First-principles data

DFT-HSE06 predicts that the (10-10) surface plane of Ca3IrIn3Ge2 (P-62m, No. 189) (12.6 Å film) has an electronic density of states near the Fermi level (within about 0.2 eV) of 0.482 states/eV per atom.
DFT-r2SCAN gives the (010) surface of Hf2Se3 (P21/m) (7.3 Å film) an electronic density of states near the Fermi level (within about 0.2 eV) of 0.348 states/eV per atom.
DFT-HSE06 gives Sc2RuBi (P4/mmm, No. 123) (remark: doubtful) an electronic density of states near the Fermi level (within about 0.2 eV) of 0.202 states/eV per atom and a mean carrier speed at the Fermi energy of 9.378 10⁵ m/s.
DFT-r2SCAN predicts that a (111) slab of IrRh3 (about 11 Å thick, with Sb for the outermost Ir) has an electronic density of states near the Fermi level (within about 0.2 eV) of 1.238 states/eV per atom.